Simulation summary

crystal, symmetry, method, N(E) within ~0.2 eV of E_F [states/eV per atom]
LaPd2Sb2, P4/nmm, r²SCAN+rVV10, 0.346